[PBEsol on HSE06 geometries] c-Si, B_Si-Au_Si complex, charge 0, spin 1, about C1 symmetry, nucleus: Au with 1 B at 2.27 Å and 3 Si at 2.47 to 2.49 Å, part of the defect, 2.27 Å from the atom with the most spin (remark: the ground state is unsure): net spin on the atom (in its Voronoi cell) = 0.263 electrons